First-principles data

Compound, Case, Method, Remark, Result
"Zn and Zr co-doped wurtzite AlN (16.7% and 16.7% of cation sites, respectively)", "(0001) film, εxx = εyy = -2%, single SQS cell (Al32Zn8Zr8N48), lowest unconstrained switching pathway found, 48 f.u. switched", DFT-PBEsol, not checked against measurements, energy barrier for polarization reversal 68.7 meV per formula unit
"Ba,W-codoped polar orthorhombic HfO2 (Pca2₁) with 6.25% Ba and 6.25% W on the cation sites", "σ = 0, Hf28Ba2W2O64 SQS (one configuration), lowest path found for P reversal of 32 f.u., no constraint on the path", DFT-PBEsol, not checked against measurements; the path passes a structure below both polar states; the saddle is unconfirmed, energy barrier for polarization reversal 9.6 meV per formula unit
"vacancy-compensated Sr-doped Pca2₁ HfO2, Sr on 6.25% of cation sites and vacancies on 3.12% of O sites", "(001) film, 0% biaxial strain, Hf30Sr2O62 SQS cell, homogeneous polarization switching via the tetragonal phase", DFT-PBEsol, not checked against measurements; the tetragonal structure is distorted, "energy barrier for polarization reversal 66.3 meV per formula unit; ΔE between final and initial polarization states, E_final − E_initial, with dopants kept on their original sites 59.4 meV per formula unit; half the switched polarization along c 41.4 μC/cm²"
"Be and Sn co-doped wurtzite AlN (8.33% and 8.33% of cation sites, respectively)", "σ = 0, Al40Be4Sn4N48 SQS (one configuration), lowest path found for P reversal of 48 f.u., no constraint on the path", DFT (LDA), not checked against measurements, energy barrier for polarization reversal 86.8 meV per formula unit
"vacancy-compensated Ga-doped Pca2₁ Hf0.5Zr0.5O2, Ga on 12.5% of cation sites and vacancies on 3.12% of O sites", "(111) film, εxx = εyy = 0%, single SQS cell (Hf14Zr14Ga4O62), lowest unconstrained switching pathway found, 32 f.u. switched", r²SCAN+rVV10, not checked against measurements, energy barrier for polarization reversal 72.5 meV per formula unit
"vacancy-compensated Tm-doped Pca2₁ HfO2, Tm on 12.5% of cation sites and vacancies on 3.12% of O sites", "at zero stress, one Hf28Tm4O62 SQS realization, spatially uniform switching, roles of polar and spacer layers exchanged", DFT (LDA), not checked against measurements, "energy barrier for polarization reversal 46.9 meV per formula unit; ΔE between final and initial polarization states, E_final − E_initial, with dopants kept on their original sites 41.9 meV per formula unit; half the switched polarization along c 44.1 μC/cm²"
wurtzite-type Zn0.67Mg0.33O with strontium substituted on 4.17% of the cation sites, "zero external stress, single Zn30Mg16Sr2O48 SQS cell, concerted ferroelectric switching via layered hexagonal geometry", HSE06 on r²SCAN+rVV10 geometries, not checked against measurements, energy barrier for polarization reversal 79.3 meV per formula unit
polar orthorhombic (Pca21) ZrO2 with uncompensated vacancies on 1.56% of the O sites, "(001) film at -2% biaxial strain, Zr32O63 cell, lowest unconstrained path found for polarization reversal in 32 formula units", r²SCAN+rVV10, not checked against measurements; the path passes a structure below both polar states; a path that begins at a vacancy wasn't tried, energy barrier for polarization reversal 27.7 meV per formula unit
"Mg and Ta co-doped wurtzite GaN (8.33% and 4.17% of cation sites, respectively)", "zero external stress, single Ga42Mg4Ta2N48 SQS cell, concerted ferroelectric switching via layered hexagonal geometry", DFT-PBEsol, not checked against measurements, "energy barrier for polarization reversal 371.0 meV per formula unit; ΔE between final and initial polarization states, E_final − E_initial, with dopants kept on their original sites 3.1 meV per formula unit; half the switched polarization along c 130.4 μC/cm²"
"vacancy-compensated Ga-doped Pca2₁ ZrO2, Ga on 6.25% of cation sites and vacancies on 1.56% of O sites", "(111) film with εxx = εyy = +1% in the film plane, one Zr30Ga2O63 SQS supercell, homogeneous reversal via space group Pbcm, O atoms traversing the cation planes", DFT-PBEsol, not checked against measurements, "energy barrier for polarization reversal 137.7 meV per formula unit; ΔE between final and initial polarization states, E_final − E_initial, with dopants kept on their original sites 11.3 meV per formula unit; half the switched polarization along c 72.1 μC/cm²"
"vacancy-compensated Lu-doped Pca2₁ ZrO2, Lu on 6.25% of cation sites and vacancies on 1.56% of O sites", "(001) film with εxx = εyy = 0% in the film plane, one Zr30Lu2O63 SQS supercell, homogeneous reversal via space group Pbcm, O atoms traversing the cation planes", r²SCAN+rVV10, not checked against measurements, "energy barrier for polarization reversal 138.8 meV per formula unit; ΔE between final and initial polarization states, E_final − E_initial, with dopants kept on their original sites 1.9 meV per formula unit; half the switched polarization along c 66.3 μC/cm²"
"vacancy-compensated Y-doped Pca2₁ Hf0.75Zr0.25O2, Y on 12.5% of cation sites and vacancies on 3.12% of O sites", "at zero stress, one Hf21Zr7Y4O62 SQS realization, spatially uniform switching, roles of polar and spacer layers exchanged", r²SCAN+rVV10, not checked against measurements, "energy barrier for polarization reversal 46.4 meV per formula unit; ΔE between final and initial polarization states, E_final − E_initial, with dopants kept on their original sites 42.4 meV per formula unit; half the switched polarization along c 41.6 μC/cm²"
wurtzite AlN with Ca on 4.17% of the cation sites and Ge on 4.17% of the cation sites, "stress-free, one quasi-random Al44Ca2Ge2N48 cell, uniform polarization reversal through the layered hexagonal structure", DFT (LDA), not checked against measurements, "energy barrier for polarization reversal 208.7 meV per formula unit; ΔE between final and initial polarization states, E_final − E_initial, with dopants kept on their original sites 3.0 meV per formula unit; half the switched polarization along c 133.9 μC/cm²"
polar orthorhombic (Pca21) ZrO2 with Sc on 6.25% of the cation sites and W on 3.12% of the cation sites, "stress-free, one quasi-random Zr29Sc2WO64 cell, uniform polarization reversal with oxygen crossing the cation planes, through Pbcm", DFT (LDA), not checked against measurements, "energy barrier for polarization reversal 131.2 meV per formula unit; ΔE between final and initial polarization states, E_final − E_initial, with dopants kept on their original sites 1.0 meV per formula unit; half the switched polarization along c 66.9 μC/cm²"
wurtzite ZnS with Mg on 8.33% of the cation sites, "stress-free, one quasi-random Zn44Mg4S48 cell, uniform polarization reversal through the layered hexagonal structure", DFT (LDA), not checked against measurements, "energy barrier for polarization reversal 331.4 meV per formula unit; ΔE between final and initial polarization states, E_final − E_initial, with dopants kept on their original sites 0.0 meV per formula unit"
"Ca,Mo-codoped polar orthorhombic HfO2 (Pca2₁) with 3.12% Ca and 3.12% Mo on the cation sites", "σ = 0, Hf30CaMoO64 SQS (one configuration), lowest path found for P reversal of 32 f.u., no constraint on the path", HSE06 on r²SCAN+rVV10 geometries, not checked against measurements, energy barrier for polarization reversal 34.9 meV per formula unit